First-principles data

formula  space group  case  method  result
monoclinic Ag2O2Pb  C2/c  -  r²SCAN  bulk modulus 48 GPa
As2O3  P-1  -  r²SCAN+D4  energy relative to competing phases 23 meV atom⁻¹
CsAu3SbP  R3m  -  HSE06  calculated band-gap energy 1.66 eV
trigonal MgO6Sb2  P-31m  -  r²SCAN+rVV10  bulk modulus 66 GPa
Ba2MnIF5  Immm  -  r²SCAN  magnetic moment per atom 0.00 Bohr magnetons per atom
La2Bi4O6Te3  C2/m  -  r²SCAN+D4  crystal density 8.48 g/cm3
monoclinic NiS4Ti2  Pm  -  r²SCAN  ΔH_f -1.21 eV/atom
monoclinic Na3NbO4  P2/c  spin-unpolarized  r²SCAN  ΔH_f -2.43 eV/atom